DFT results

At the DD-PBE0 on HSE06 geometries level, Mg on B's site in h-BN (P63/mmc) (at the measured lattice, charge 0, spin 1/2, about C1 symmetry, nucleus: B with 3 N at 1.39 to 1.47 Å, 3.02 Å from the atom with the most spin) shows an isotropic ¹¹B hyperfine coupling constant of -6.08 MHz, a b(¹¹B) (A∥ = a + 2b) of 1.09 MHz, a nuclear quadrupole coupling constant of ¹¹B of 3.78 MHz and a net spin within the atom's Voronoi cell of -0.001 electrons.